Calculated properties

the aqueous cleavage of the Si-O bond of Si(OH)2-O in the ring Si(OH)2O(SiH2O)2 (a cluster model of strained SiO2) by acid hydrolysis with H3O⁺, 3 further explicit waters, etchant at 1 mol/L, associative path | LC-ωPBE-D3(BJ)/SMD//B3LYP-D4 (remark: this method missed its lab check; in ωB97M-V/SMD it lies below a neighboring minimum, so is no barrier from that side; probably too high, as the hydronium must stay beside the bond) | Gibbs energy of the first transition state relative to the separated reactants (Si-O forms, 25 °C) 73.2 kJ/mol | Gibbs energy of the second transition state relative to the separated reactants (H transfer, 25 °C) 91.1 kJ/mol | Gibbs energy of the third transition state relative to the separated reactants (Si-O breaks and H transfer, 25 °C) 94.1 kJ/mol
H-passivated Si0.5Ge0.5(100)-2×1 (one H on every dimer atom) after an uptake of 4.9 HCl/nm², recoil ejection of GeH2 from the surface, kick along the outward normal to the group GeH2 as a whole, which has 1 Ge-Si and 1 Ge-Ge bonds to the surface and whose Ge lies 3.36 Å below the highest atom, 1.22 nm² cell at 0 K, one trajectory after a recoil of 5.831 eV | r2SCAN molecular dynamics | rise of the GeH2 (at 241.94 fs) 3.51 Å | rise of the GeH2 (at 303.91 fs) 4 Å | rise of the GeH2 (at 371.77 fs) 4.5 Å | rise of the GeH2 (at 445.34 fs) 5.01 Å | rise of the GeH2 (at 515.44 fs) 5.5 Å
reactant complex for Al(CH3)3 + SiH3NHSiH3 → Al(N(SiH3)2)(CH3)2 + CH4 in the gas phase, singlet; second reactant: a molecular model of an imide bridge; surface modeled: silicon nitride | ωB97X-D3(BJ) | H-C distance (bond that the reaction forms) 2.92 Å | H-C Mayer bond order (bond that the reaction forms) 0.00
self-trapped holes (a peroxide at charge +2) in amorphous Ga-Zn oxide (Ga:Zn = 1:2), on atoms within a few Å of an O site at the top of the valence band, originally bonded to Zn at 1.86 Å, Zn at 1.87 Å, Zn at 1.87 Å | DFT-r2SCAN (remark: a learned potential made the glass; not checked against measurements, and a related check on crystals missed; one site in one model; the holes would rather be in the valence band) | transition level below conduction band (+2/0) 2.15 eV | transition level above valence band (+2/0) -0.82 eV
tetragonal (P42/nmc) phase of Hf0.5Zr0.5O2 doped with Zn on 3.12% of cation sites, with 1.56% of the O sites vacant for charge compensation, epitaxial constraint: polar phase (111), biaxial strain 0%, orientation of lowest energy for this phase, 1 SQS, Zr16Hf15ZnO63 | r2SCAN+rVV10 | volume per cation site 33.37 Å³ | mean in-plane stress (positive if tensile) 0.4 GPa
gaseous NiCl2(AsH3)⁺, doublet, cation of: (arsine)dichloronickel | ωB97X-D3(BJ) | highest Hirshfeld spin population on one Cl atom 0.09 | Hirshfeld spin population on the arsine ligand -0.11
fluorinated anatase TiO2(101), with 10.3 F per nm², reaction Ti(hfac)3* + F* → Ti vacancy + TiF(hfac)3(g) at a top Ti atom (originally bonded to 4 O and 2 F), 1.16 nm² cell | RPBE//r2SCAN+rVV10 (remark: not checked against measurements; a state may be metastable; crowded by its periodic images; the last uptake includes an O atom's return to its site) | desorption energy of the etch product -1.29 eV
trigonal tellurium (P3121, no. 152), oxygen interstitial | DD-RSH-CAM | distance from the O atom to its nearest neighbour, Te (charge 0) 1.95 Å
a-InGaZnO4 cooled at a rate of 270 × 10¹² K/s, O atom (bonded to 2 In and 1 Zn; 2.78 Å from the defect) at an O vacancy holding one H (charge +1; as H on metal; the missing O was bonded to 1 In, 1 Ga and 2 Zn; nearest metals Ga at 1.9 Å, In at 2.2 Å, Zn at 2.3 Å, Zn at 2.5 Å and Zn at 3.6 Å) | LAK on r2SCAN geometries (remark: such values missed their lab check; a learned potential made the glass; includes a lasting rearrangement of the glass) | quadrupole coupling C_Q of ¹⁷O 4.84 MHz
isolated system of one neutral selenium atom and one neutral osmium atom, for the lowest state found, signed by the polarity of the osmium end | scalar-relativistic r2SCAN | dipole moment (1.4 Å apart) -0.76 D | dipole moment (1.5 Å apart) -0.52 D | dipole moment (1.6 Å apart) -0.35 D | dipole moment (1.8 Å apart) 0.60 D | dipole moment (2 Å apart) 1.95 D
NaTaO3 crystallized in a perovskite lattice, (001) film, +1% epitaxial strain, P21/m phase, pseudocubic a ≤ b, monodomain, at constant strain and T = 0 K | DFT (LDA) (remark: the same calculation in r2SCAN+rVV10 missed its lab check; the soft mode is very sensitive to the pseudopotentials) | lowest principal static permittivity 84.2 | middle principal static permittivity 215 | highest principal static permittivity 280
near-interfacial V_O defect (neighbor substitution: 2 Hf → 2 La) in the all-amorphous HfO2/InGaZn4O7 heterostructure, 0.2 Å from interface 1 on the amorphous HfO2 side | TASK (remark: one site in one model; the same calculation in HSE06 missed its lab check) | transition level above valence band of amorphous InGaZn4O7 (+2/0) 0.84 eV